First-principles data

PBEsol+D3 run on triclinic LiAgCO3 in P1, P1 chemical order, 50% hetero-pairs (remark: doubtful: it relaxed to a cell whose proportions differ from the given one's by over 8%) finished: energy relative to the P21 order with 67% unlike pairs = 24.05 meV/atom